Crystal, Space group, Case, Theory, Remark, E_f [eV/atom]
monoclinic Pd2Se2TeS, P21, -, GGA-PBE, doubtful: it includes the strain energy of another functional's geometry, -0.2
monoclinic In3Al3AsP2Bi3, Cm, -, GGA-PBE, -, -0.1
trigonal AuCuSn2, P312, -, GGA-PBEsol, -, -0.1
orthorhombic CdZn2Se3, Imm2, -, GGA-PBE, -, -0.7
ordered InTe0.5S0.5, -, free-standing 2D crystal, GGA-PBE, doubtful: it includes the strain energy of another functional's geometry, -0.4
CsInF3, Fm-3m, -, PET-MAD-S 1.6 (machine-learned potential), -, -2.8
orthorhombic Ni2Cu3Ag, Amm2, -, GGA-PBE, doubtful: it includes the strain energy of another functional's geometry, 0.1
monoclinic InGaSeTe, Cm, "free-standing 2D crystal, 1L", PBE+D3(BJ), -, -0.3
SiGe7, R3, -, rVV10, doubtful: it includes the strain energy of another functional's geometry, 0.2
monoclinic ordered MoS1.5Se0.5, C2/m, "free-standing 2D crystal, 1L", PET-MAD-S 1.6+D3(BJ) (machine-learned potential), -, -0.9
monoclinic Zn3CdS2SeTe, Cm, -, GGA-PBEsol, -, -0.6
monoclinic SnGeSe2S2, P2/m, -, optB88-vdW, -, -0.3